Computed values

According to DFT-PBEsol, CuAl7 (P-1) has a calculated electronic band gap of 0.00 eV.